Task: estimate the PET-MAD (a learned potential) result for a Σ17(530) grain boundary in Cu with S in hole 1, in a 2-fold cell.
Answer: E_seg per defect -0.57 eV, grain boundary energy (GBE) 0.784 J m-2 and excess volume 0.456 Å

Q: What does r2SCAN give for the Ru(10-14) GB with C_i at site 1?
A: The E_seg per defect is -1.66 eV, the grain boundary energy (GBE) is 0.872 J m-2, the excess volume is 0.385 Å and the RA product is 0.6754 fΩ m².

Q: What does r2SCAN (our DFT code, on a learned potential's structure, coarse mesh) give for Cu Σ11(113) GB + O_i (site 1) + O_i (site 2) in a ×2 cell?
A: The E_seg per defect is -0.821 eV and the grain boundary energy (GBE) is -0.892 J m-2.

Task: estimate the LDA (CP2K, on a learned potential's structure) result for the Rh Σ11(113) grain boundary with H at interstitial site 1.
Answer: RA product 0.2471 fΩ m²

Task: estimate the kinetic Monte Carlo on r2SCAN (our DFT code) result for the O adlayer formed by exposing a monolayer of Pt on Ru(0001) to 30 langmuir of O2 at 400 K.
Answer: oxygen coverage θO 0.00 ML

Q: What does r2SCAN give for a Σ19 grain boundary on the (331) plane of iridium with nitrogen in interstitial hole 1?
A: The E_seg per defect is -1.33 eV, the grain boundary energy (GBE) is 0.105 J m-2, the excess volume is 0.815 Å and the RA product is 0.7632 fΩ m².

Task: estimate the r2SCAN result for a Σ5(210) GB in Rh with interstitial S at site 1.
Answer: E_seg per defect -1.95 eV, grain boundary energy (GBE) -0.463 J m-2, excess volume 0.841 Å and RA product 0.5418 fΩ m²

Q: What does PET-MAD (a learned potential) give for Ir Σ3(112) with substitutional P at the expanded GB site?
A: The E_seg per defect is -1.11 eV and the excess volume is 0.934 Å.

Task: estimate the r2SCAN result for substitutional S on Si site 5 (6 Ti and 2 Si neighbors) in the film of the amorphous Ti0.50Si0.50/Si contact (sample 6).
Answer: change in volume relative to the undoped structure 0.648 Å³, residual energy after dopant removal 0.0010 eV and size of the volume change retained after the dopant is taken out 0.15 Å³

Task: estimate the PET-MAD (a learned potential) result for the second variant of the (11-23) grain boundary in ruthenium with fluorine occupying interstice 1.
Answer: E_seg per defect -2.20 eV, grain boundary energy (GBE) 0.531 J m-2 and excess volume 0.505 Å

Task: estimate the a tunnelling model on HSE06 + spin-orbit coupling result for In for Si in plane 2 (site 4, with 1 Ti and 4 Si as neighbours) at a contact of amorphous Ti0.50Si0.50 on Si, sample 19.
Answer: log10 of the specific contact resistivity in Ω·cm² -9.05

Q: What does r2SCAN (VASP) give for O adsorbed on monolayer Tc on Os/Pd(111) under +4% strain?
A: The oxygen adsorption energy (θ = 1/4 ML) is -4.01 eV, the differential O adsorption energy from 1/4 to 1/2 ML is -3.79 eV and the differential O adsorption energy from 1/2 to 1 ML is -3.34 eV.